Formula  System  Theory  Remark  Result
bare β-Si3N4(0001)  surface N atom (bonded to H and 2 Si; 0.3 Å below the adsorbate-free surface's top heavy atom) beside reacted MeOH (split into CH3O (on Si) and H (on N)), coverage 0.67 per nm²  HSE06 ΔSCF on r2SCAN+rVV10 geometries  its lab check passed, but had no case like this; the surface is metastable, as it has a lower form; other products may be lower  core-level N 1s binding energy (from the vacuum level of the adsorbate-free surface, calibrated to one measured line) 403.42 eV; core-level N 1s binding-energy shift (relative to the substrate's own line) 0.76 eV
a-HfO₂ between two TiN(001) contacts (5.2 extra O/nm²)  N atom (bonded to 1 N at 1.34 Å and 3 Ti at 1.94 to 2.01 Å; 2.6 Å from the defect's centre; 0.3 Å into the electrode from the electrode's outer plane) at interstitial F (2.3 Å into the electrode from the electrode's outer plane) in a stack  LAK ΔSCF on r2SCAN geometries  atoms' shifts narrowly missed their lab check; one small model of the interface; the stack has a lower, rebuilt form; includes a wider rearrangement of the stack; atoms move off their sites; a lower structure may be missing  core-level N 1s binding energy (from the Fermi level, calibrated to one measured line) 397.32 eV; core-level N 1s binding-energy shift (relative to the mean line inside the electrode without the defect) 0.08 eV